First-principles data

Within DFT-HSE06, Y4O5S [P-3m1] is found to have a volume of 14.8 Å³/atom.